Calculations on ordered Mg0.375Zn0.625Te in Pm with HSE06@PBE yield a calculated smallest direct gap of 2.325 eV. With PBEsol, we obtain for AlCr2SbSe6 in R3 a magnetic moment per atom of 0.6 Bohr magnetons per atom. Calculations on ordered Cd0.5Zn0.5Se0.5Te0.5 in P3m1 with PBEsol yield a calculated smallest direct gap of 0.540 eV. With PBE, we obtain for GaLuO3 in R-3 a formation energy of -2.7 eV atom⁻¹. Calculations on a two-dimensional crystal of WS2 (-0.5% biaxial strain in its plane) with GLLB-SC yield an effective mass of electrons of 0.32 m_e. With SevenNet-0 (machine-learned potential), we obtain for ordered Ti0.2Zr0.8N in Immm (remark: without LO-TO splitting) a maximum zone-center phonon frequency (no LO-TO splitting) of 504 cm-1. With PW91, we obtain for Mo2W in P-3m1 a density of states N(E) averaged over approximately EF ± 0.2 eV of 0.556 states/eV per atom. With LAK, we obtain for YGa3Al4N8 in Pm a calculated smallest direct gap of 3.497 eV. Calculations on SnTiPbSrO6 in Pmm2 with r2SCAN yield a softest optical mode frequency at q = 0 (negative if unstable) of -45.22 cm-1. Calculations on OsNbLi2N6 in R-3 (on the lattice of Li2NbOsO6) with PBE yield a calculated bandgap energy of 0.0 eV. Calculations on FeCo2Pd in P4mm with LDA (VWN) yield a density of states N(E) averaged over approximately EF ± 0.2 eV of 0.910 states/eV per atom, a Fermi velocity averaged over the Fermi surface of 3.226 10⁵ m/s, a spin polarisation in the vicinity of the Fermi level of -61.38 % and a largest on-site spin moment of 2.771 μB. With PBEsol, we obtain for V3NbO8 in Cmmm (+2.25% shear strain between [001] and [010]) a density of states N(E) averaged over approximately EF ± 0.4 eV of 0.445 states/eV per atom, a spin polarisation in the vicinity of the Fermi level of 80.93 %, a largest on-site spin moment of 1.022 μB, a ΔE vs. the undeformed cell of 2.054 meV/atom and a shearing stress of 2.864 GPa. Calculations on Co2PdPtSi4 in Pm (-2% uniaxial strain along [010]) with PBE yield a cell volume per atom of 13 Å³/atom. With PBE+D3(BJ), we obtain for Hf3PtS8 in P2/m a softest optical mode frequency at q = 0 (negative if unstable) of 40.73 cm-1. With HSE06, we obtain for GaAl5P6 in P31m (-1.6% biaxial strain in the (0001) plane) a calculated bandgap energy of 2.4 eV. Calculations on Zn3Pb3SSe5 in P3m1 with PET-OMAD-S (machine-learned potential) (remark: without LO-TO splitting) yield a maximum zone-center phonon frequency (no LO-TO splitting) of 270 cm-1.